Computed values

MACE-MPA-0 (machine-learned potential) gives a neutral Nb-on-Sc antisite in Sc2AlNbO7 [Cm] (33-atom cell, from the pure elements) a defect formation energy of 3.78 eV.

PET-OMAD-S (machine-learned potential) gives a neutral Cu antisite on the Al site in Al2CuTa [P4/mmm] (32-atom host supercell, chemical potentials taken from the elemental phases) a defect formation energy of 0.50 eV.

r2SCAN+rVV10 gives a neutral Pd antisite on the Sc site in PdScP [Pnma] (24-atom host supercell, chemical potentials taken from the elemental phases) a defect formation energy of 3.47 eV.

mBEEF gives a neutral Ti antisite on the Ni site in AlNi2Ti [P63/mmc] (32-atom host supercell, chemical potentials taken from the elemental phases) (remark: doubtful: it includes the strain energy of another functional's geometry) a defect formation energy of 2.18 eV.

r2SCAN+D3(BJ) predicts that a neutral S vacancy (site 5 of 5) in TaW3S5Se3 [Cm] (24-atom cell, from the pure elements) has a defect formation energy of 3.77 eV.

hybrid DFT (HSE06) predicts that a neutral Nb vacancy (site 3 of 5) in Nb11W [Immm] (36-atom cell, Nb-rich) (remark: doubtful: it includes the strain energy of another functional's geometry) has a defect formation energy of 3.75 eV.

r2SCAN+SOC gives the neutral Pt vacancy in Au2PtY [I-4m2] (36-atom host supercell, chemical potentials taken from the elemental phases) (remark: doubtful: it includes the strain energy of another functional's geometry) a defect formation energy of 1.27 eV.

PET-MAD-S 1.6 (machine-learned potential) gives a neutral C interstitial in Ca2La2Ru [P4/mmm] (30-atom cell, from the pure elements) a defect formation energy of 0.18 eV.

r2SCAN+rVV10 predicts that the neutral Ni vacancy in HMnNiO3 [Cmc21] (24-atom host supercell, chemical potentials taken from the elemental phases) has a defect formation energy of 2.57 eV.

r2SCAN+rVV10 predicts that a neutral Pt vacancy (next to 5 Cu, 1 Ni and 6 Pt) in Pt3NiCu4 [Amm2] (32-atom cell, from the pure elements) (remark: doubtful: it includes the strain energy of another functional's geometry) has a defect formation energy of 1.58 eV.

GAM predicts that the neutral Si vacancy (4-fold site) in NiPtTi2Si2 [R3m] (24-atom host supercell, chemical potentials taken from the elemental phases) has a defect formation energy of 3.32 eV.

OFR2 gives a neutral N vacancy (site 5 of 5) in In2B3N5 [Cm] (30-atom cell, from the pure elements) (remark: doubtful: it includes the strain energy of another functional's geometry) a defect formation energy of 4.34 eV.

PET-OMAD-S (machine-learned potential) predicts that the neutral W vacancy in InPd6W [P4/mmm] (32-atom host supercell, chemical potentials taken from the elemental phases) has a defect formation energy of 0.47 eV.

hybrid DFT (HSE06) predicts that a neutral Zn antisite on the Au site in Zn5Au2Ir [C2/m] (32-atom host supercell, chemical potentials taken from the elemental phases) (remark: doubtful: it includes the strain energy of another functional's geometry) has a defect formation energy of 0.15 eV.

optB88-vdW predicts that the neutral Zn vacancy (site 2 of 2) in Zn3Rh4Mg [R-3m] (32-atom host supercell, chemical potentials taken from the elemental phases) (remark: doubtful: it includes the strain energy of another functional's geometry) has a defect formation energy of 3.07 eV.

DFT (r2SCAN) gives a neutral Fe antisite on the Pt site in PtFe4Mo [F-43m] (24-atom host supercell, chemical potentials taken from the elemental phases) (remark: doubtful) a defect formation energy of 1.32 eV.

optB88-vdW predicts that a neutral Li antisite on the Zr site (site 2 of 2) in Zr3Li [I4/mmm] (zirconium-rich, 32 atoms/cell) (remark: doubtful: it includes the strain energy of another functional's geometry) has a defect formation energy of 0.27 eV.

DFT (PBEsol) predicts that a neutral native Ba interstitial in Ga3Ba2Si [P-6m2] (24-atom host supercell, chemical potentials taken from the elemental phases) has a defect formation energy of 2.10 eV.

PET-OMat-S (machine-learned potential) predicts that a neutral S vacancy (site 2 of 5) in NbW3S5Se3 [P3m1] (36-atom cell, from the pure elements) (remark: doubtful: it includes the strain energy of another functional's geometry) has a defect formation energy of 3.29 eV.

DFT (r2SCAN) predicts that a neutral native Sr interstitial in Pt3IrSr2Ge4 [P-4m2] (30-atom host supercell, chemical potentials taken from the elemental phases) has a defect formation energy of 4.18 eV.

DFT (PBEsol) gives the neutral Pd vacancy (site 2 of 3) in Pd5Mo [Cmmm] (molybdenum-rich, 36 atoms/cell) a defect formation energy of 1.71 eV.

DFT (r2SCAN) gives a neutral vanadium antisite on the S site in VCsS2O8 [P-3] (36-atom host supercell, chemical potentials taken from the elemental phases) (remark: doubtful: it includes the strain energy of another functional's geometry) a defect formation energy of -3.21 eV.

DFT (PBEsol) predicts that the neutral Al vacancy in Al3CuNiPdZr3 [P-6] (27-atom host supercell, chemical potentials taken from the elemental phases) has a defect formation energy of 3.17 eV.

PET-OMat-S (machine-learned potential) gives the neutral Co vacancy (site 2 of 2) in AuCo2Sc5 [Fmmm] (32-atom host supercell, chemical potentials taken from the elemental phases) a defect formation energy of 1.33 eV.